Crystal, Space group, Functional, Result
MgAu₂(SO₄)₄, Fdd2, r2SCAN + SOC, valence-band spin splitting 0.00 meV; conduction-band spin splitting 0.00 meV
TlAgBaCl₆, P312, r2SCAN + SOC, valence-band spin splitting 7 meV; conduction-band spin splitting 0.00 meV
KNa₂H₃, P3̄m1, r2SCAN + SOC, valence-band spin splitting 0.00 meV; valence-band spin-splitting strength αv 0.00 eV Å; conduction-band spin splitting 0.00 meV; CB spin-splitting coefficient α 0.00 eV Å
CsLaGe₂Br₈, P1̄, r2SCAN + SOC, valence-band spin splitting 0.00 meV; valence-band spin-splitting strength αv 0.00 eV Å; conduction-band spin splitting 0.00 meV; CB spin-splitting coefficient α 0.00 eV Å
CaBi₂O₄, R3̄m, r2SCAN + SOC, valence-band spin splitting 0.00 meV; valence-band spin-splitting strength αv 0.00 eV Å; conduction-band spin splitting 0.00 meV; CB spin-splitting coefficient α 0.00 eV Å
RbAgCu₂Cl₄, I222, r2SCAN + SOC, valence-band spin splitting 0.00 meV; conduction-band spin splitting 0.00 meV
K2Ca3Br8, C2/m, r2SCAN + SOC, valence-band spin splitting 0.00 meV; valence-band spin-splitting strength αv 0.00 eV Å; conduction-band spin splitting 0.00 meV; CB spin-splitting coefficient α 0.00 eV Å
SrYSi₄N₇, P6₃mc, r2SCAN + SOC, valence-band spin splitting 0.00 meV; conduction-band spin splitting 0.00 meV